First-principles data

Compound & Space group & Case & Functional & Remark & Result & experimental value \\
\hline
ordered Hf$_{0.5}$Zr$_{0.5}$Mo$_{2}$ & #216 & -2% [001] uniaxial strain & DFT (PBE) & - & volumetric mass density 9.980 g/cm³; mean NN distance 2.811 Å; minimum first-shell distance around Hf 3.099 Å; longest Hf–neighbour distance in the first coordination sphere 3.281 Å; average lateral strain 0.754 % & - \\
C15 MgZn$_{2}$ & #227 & geometry optimized from trigonal R32 & DFT (PBE) & - & volumetric mass density 5.135 g/cm³; mean NN distance 2.758 Å; a-axis lattice constant 7.375 Å; shortest interatomic distance involving Zn 2.607 Å & MgZn2 (η', distorted Ni2In (B8_2) type, P21/m): density = 4.34 g/cm³ (density from lattice constants, precipitate in Al-Zn-Mg alloy, electron diffraction) \\
HfSn3S8 & I-42m & - & r2SCAN meta-GGA & - & volumetric mass density 5.026 g/cm³; mean NN distance 2.472 Å; a-axis lattice constant 6.090 Å; length of lattice vector c 14.09 Å; average S-site bond length (2 nearest neighbors) 2.490 Å & - \\
intermetallic PtFe & #166 & - & DFT (PBEsol) & not the ground state & volumetric mass density 15.59 g/cm³; mean NN distance 2.564 Å; a-axis lattice constant 2.662 Å; length of lattice vector c 26.13 Å; average Pt-site bond length (12 nearest neighbors) 2.716 Å & PtFe (P4/mmm): density = 15.5 g/cm³ (equiatomic permanent-magnet alloy) \\
ordered CdGe$_{0.5}$Si$_{0.5}$O$_{3}$ & #146 & - & r2SCAN meta-GGA & - & volumetric mass density 6.465 g/cm³; mean NN distance 1.891 Å; a-axis lattice constant 5.000 Å; length of lattice vector c 15.01 Å; average Cd-site bond length (3 nearest neighbors) 2.185 Å & - \\
CrV$_{4}$TaO$_{12}$ (chromium vanadium tantalum oxide) & #65 & - & DFT (PBE) & - & volumetric mass density 5.600 g/cm³; mean NN distance 1.918 Å; a-axis lattice constant 6.475 Å; cell parameter along the b axis 6.537 Å; length of lattice vector c 8.810 Å; average Cr-site bond length (6 nearest neighbors) 1.971 Å & - \\
ordered AlAs$_{0.5}$Sb$_{0.5}$ & #115 & - & DFT (PBE) & - & volumetric mass density 3.896 g/cm³; mean NN distance 2.559 Å; a-axis lattice constant 4.229 Å; length of lattice vector c 5.974 Å; average Al-site bond length (4 nearest neighbors) 2.590 Å & - \\
GaGe$_{2}$SbTe$_{5}$ & #156 & - & rev-vdW-DF2 & - & volumetric mass density 6.335 g/cm³; mean NN distance 2.929 Å; a-axis lattice constant 4.200 Å; length of lattice vector c 16.73 Å; average Ga-site bond length (6 nearest neighbors) 2.937 Å & - \\